Computed values

At the hybrid DFT (HSE06) level, a (100)-oriented YRh2Zn2 surface (space group P4/mbm, No. 127) (10.8-Å-thick slab) shows a work function of 4.3 eV.